formula; symmetry; method; remark; formation energy from the elements [eV per atom]; experiment
Ga₅InZn₂Sr₂; C2, No. 5; LDA; doubtful: it includes the strain energy of another functional's geometry; -0.41; -
UAsS; P4/nmm, No. 129; rVV10; -; -1.27; -
Rh₈WV₃; C2/m, No. 12; PET-MAD-S 1.6 (machine-learned potential); -; -0.29; -
In₅PAs₃Sb; Imm2, No. 44; r2SCAN; -; -0.34; -
Ni6CuAl5; Immm; LDA; doubtful: it includes the strain energy of another functional's geometry; -0.59; -
Ni₂Sc₂Si; Immm, No. 71; r2SCAN; -; -0.73; -
IrScY; Pnma, No. 62; r2SCAN+SOC; -; -0.87; -
orthorhombic CoSe2; Pnnm; LDA; doubtful: it includes the strain energy of another functional's geometry; -0.41; CoSe2 (Pa-3): formation enthalpy -92.5 kJ/mol (298.15 K, from cell measurements at 343 to 431 K, electrochemical cell)